Simulation summary

Within DFT (r2SCAN), sphalerite-type cadmium telluride (sheared by +4.5% between the [001] and [110] axes) is found to have a lowest optical phonon at the zone centre (negative if imaginary) of 134.5 cm⁻¹.

cubic ScIrCoGa (space group F-43m) was studied in DFT (r2SCAN), where its lowest optical phonon at the zone centre (negative if imaginary) equals 176.8 cm⁻¹, its electron-phonon coupling constant λ equals 0.039 and its electrons' mean free path at 300 K equals 58.68 nm.

Within DFT (PBEsol), trigonal In<sub>3</sub>Ga<sub>3</sub>As<sub>4</sub>Sb<sub>2</sub> (space group P3m1) is found to have a lowest optical phonon at the zone centre (negative if imaginary) of 25.43 cm⁻¹, a mean lattice thermal conductivity at 300 K of 7.594 W/(m K), a lattice thermal conductivity across the c axis at 300 K of 8.835 W/(m K) and a mean lattice thermal conductivity at 300 K with a single isotope of each element of 7.640 W/(m K).

Within hybrid DFT (HSE06), tetragonal AlRh<sub>2</sub>NiC (space group P4/mmm) is found to have a lowest optical phonon at the zone centre (negative if imaginary) of 85.43 cm⁻¹.

tetragonal SrLa<sub>2</sub>Au (space group P4mm) was studied in PET-OMat-S (machine-learned potential), where its lowest optical phonon at the zone centre (negative if imaginary) equals 51.76 cm⁻¹.

Be2ZnSe3 (space group Cc) was studied in DFT (PBEsol), where its lowest optical phonon at the zone centre (negative if imaginary) equals 73.70 cm⁻¹, its mean electronic relative permittivity equals 6.528 and its long-wavelength refractive index (mean over directions) equals 2.555.

YClBr2 (space group C2/m) was studied in rVV10, where its lowest optical phonon at the zone centre (negative if imaginary) equals 40.58 cm⁻¹.

orthorhombic Ba<sub>2</sub>ZnO<sub>3</sub> (space group Cmc2<sub>1</sub>) was studied in DFT (PBEsol), where its lowest optical phonon at the zone centre (negative if imaginary) equals 63.30 cm⁻¹, its mean electronic relative permittivity equals 4.379, its mean lattice thermal conductivity at 300 K equals 1.775 W/(m K), its mean lattice thermal conductivity at 300 K with a single isotope of each element equals 1.777 W/(m K) and its long-wavelength refractive index (mean over directions) equals 2.093.

Within DFT (PBEsol), orthorhombic nickel monoboride (NiB) (space group Cmcm) (sheared by +4.5% between the [100] and [010] axes) is found to have a lowest optical phonon at the zone centre (negative if imaginary) of 208.7 cm⁻¹.

Within DFT (PBEsol), SrCaSe4 (space group P2/c) (remark: doubtful: this method may have relaxed the cell to another structure than the given one) is found to have a lowest optical phonon at the zone centre (negative if imaginary) of 34.63 cm⁻¹.

tetragonal BaMnGa<sub>2</sub>Ge (space group P4/mmm) ((100) biaxial strain, ε<sub>∥</sub> = +2.4%, ε<sub>⊥</sub> = 0) was studied in DFT (PBEsol), where its lowest optical phonon at the zone centre (negative if imaginary) equals 94.55 cm⁻¹.

Within DFT (r2SCAN), rhombohedral Cs<sub>3</sub>PS<sub>3</sub> (space group R3m) is found to have a lowest optical phonon at the zone centre (negative if imaginary) of 40.47 cm⁻¹, a mean electronic relative permittivity of 3.685, a long-wavelength refractive index (mean over directions) of 1.920 and a birefringence (extraordinary less ordinary index) of -0.077.